Simulation summary

Meep, on r²SCAN with the gap of HSE06 gives RbKBaYSe₃I (space group P2₁/m) a transmission of the wire grid at 193 nm of 28 %.

an index that was given by hand gives Ca₇Pd₃O₁₂ (space group C2) (gap: HSE06, wavelength: 193, period: 100, width: 30, height: 150) (remark: with an index that was given by hand) a transmission of the wire grid at 193 nm of 28 %, a thin-film refractive index (n) at λ = 193 nm of 2.21 and an imaginary refractive index k of the film at 193 nm of 1.16.